Simulation summary

At the HSE06 with spin–orbit coupling level, CB electrons in mullite-type Al4Bi2O9 shows a Seebeck coefficient at 300 K (doping 1e+18 per cm³) of -444 μV/K, a Seebeck coefficient at 300 K (doping 1e+19 per cm³) of -251 μV/K, a Seebeck coefficient at 300 K (doping 1e+20 per cm³) of -92 μV/K and a Seebeck coefficient at 300 K (doping 1e+21 per cm³) of -28 μV/K. According to r2SCAN with spin–orbit coupling, CB electrons in trigonal sulphur (S) [P3_221] has a Seebeck coefficient at 300 K (doping 1e+18 per cm³) of -578 μV/K, a Seebeck coefficient at 300 K (doping 1e+19 per cm³) of -381 μV/K, a Seebeck coefficient at 300 K (doping 1e+20 per cm³) of -194 μV/K and a Seebeck coefficient at 300 K (doping 1e+21 per cm³) of -51 μV/K. According to HSE06 with spin–orbit coupling, electrons in CuBe2GaSe4 [I-42m] has a Seebeck coefficient at 300 K (doping 1e+18 per cm³) of -423 μV/K, a Seebeck coefficient at 300 K (doping 1e+19 per cm³) of -239 μV/K, a Seebeck coefficient at 300 K (doping 1e+20 per cm³) of -112 μV/K and a Seebeck coefficient at 300 K (doping 1e+21 per cm³) of -47 μV/K. At the r2SCAN with spin–orbit coupling level, CB electrons in rhombohedral Mg2SSe [R-3m] shows a Seebeck coefficient at 300 K (doping 1e+18 per cm³) of -448 μV/K, a Seebeck coefficient at 300 K (doping 1e+19 per cm³) of -254 μV/K, a Seebeck coefficient at 300 K (doping 1e+20 per cm³) of -93 μV/K and a Seebeck coefficient at 300 K (doping 1e+21 per cm³) of -23 μV/K.